Simulation summary

crystal; space group; case; theory; remark; result; experimental value
rhombohedral GaSiAsSe; #160; (0001) surface; r2SCAN; -; surface energy 0.03 J/m²; -
orthorhombic K2O2 (potassium peroxide); #64; -; r2SCAN; -; formation energy -1.19 eV per atom; formation enthalpy = -494.1 kJ/mol (298.15 K)
monoclinic CsRbMo3Tc3Sb3Se3; #11; -; r2SCAN+rVV10; -; "energy above competing phases 46 meV/atom; cohesive energy 4.50 eV/atom"; -
triclinic Ca2As2O7 (calcium pyroarsenate); #2; -; an optimally tuned hybrid with spin-orbit coupling; -; calculated band gap 6.94 eV; -
orthorhombic MnMoTeO6; #18; -; r2SCAN+U+rVV10; -; volume 13.3 Å³ per atom; -
hexagonal Hf3Ti3BTe2; #189; -; r2SCAN; -; "density 9.68 g/cm³; energy above competing phases 69 meV/atom; cohesive energy 5.40 eV/atom; states at Fermi level 0.87 per eV per atom"; -
Re7CN2; P63/mmc; -; r2SCAN; -; volume 11.8 Å³ per atom; -
GdTiNbO6; Pna21; elements: metals; r2SCAN; -; energy of the cheapest swap of two unlike atoms 0.20 eV; -
KSr2Ca2N2ClF2; R3m; -; HSE06; -; calculated band gap 2.59 eV; -
orthorhombic lanthanum vanadium oxide (La3VO7); #62; -; HSE06; -; calculated band gap 3.61 eV; -
MnMo17S36; Amm2; -; HSE06+D3; the magnetic order is undecided; net magnetic moment 0.02 μB per atom; -
orthorhombic BaGeN2; #64; -; r2SCAN+rVV10; -; bulk modulus 100 GPa; -
orthorhombic Co-Cu-In compound CoCu2In3; #65; (0 4 1) surface; r2SCAN; -; work function 4.32 eV; -
tetragonal strontium platinum tin oxide (Sr7PtSn8O24); #99; -; r2SCAN; -; formation energy -2.28 eV per atom; -
orthorhombic SbOCl (antimony oxychloride); #62; -; r2SCAN+D4; -; net magnetic moment 0.00 μB per atom; -
orthorhombic magnesium zinc oxide (Mg2ZnO3); #70; -; HSE06; -; calculated least direct gap 4.96 eV; -
ScCo2Si2; I4/mmm; elements: metals; r2SCAN; -; energy of the cheapest swap of two unlike atoms 2.87 eV; -
rhombohedral rubidium scandium chloride (RbSc8Cl8); #166; -; PBEsol; the magnetic order is undecided; net magnetic moment 0.25 μB per atom; -
monoclinic copper titanium oxide (Cu2Ti6O13); #12; -; r2SCAN; -; "shear modulus 37 GPa; Young's modulus 105 GPa"; -
cubic As4S6 (arsenic trisulfide); #227; -; r2SCAN+rVV10; -; formation energy -0.07 eV per atom; As2S3 (amorphous): formation enthalpy = -66.9 kJ/mol, or -0.139 eV/atom (298.15 K)
monoclinic LiAg3PbTiO6; #5; -; r2SCAN; -; net magnetic moment 0.00 μB per atom; -
BeHfN2; P3m1; -; PBEsol; -; formation energy -1.35 eV per atom; -
rhombohedral NaBiO3 (sodium bismuthate); #167; -; HSE06; -; net magnetic moment 0.00 μB per atom; -
Sc6Ta3C6S2Cl; P-3m1; -; r2SCAN; -; calculated band gap 0.00 eV; -